Calculations on HfTi2Nb3C5N (space group Cm, no. 8) with GGA-PBEsol yield a mean N–neighbor distance (6 nearest neighbors) of 2.226 Å and a mean C–neighbor distance (6 nearest neighbors) of 2.206 Å.

With GGA-PBEsol, we obtain for HfTi2Nb3N6 (space group C2/m, no. 12) a mean N–neighbor distance (6 nearest neighbors) of 2.176 Å.

Calculations on Ta3Nb4VC6N2 (space group Cm) with r2SCAN meta-GGA yield a mean N–neighbor distance (6 nearest neighbors) of 2.226 Å and a mean C–neighbor distance (6 nearest neighbors) of 2.248 Å.

With GGA-PBEsol, we obtain for YSc3In2N6 (space group C2/m, no. 12) a mean N–neighbor distance (6 nearest neighbors) of 2.301 Å.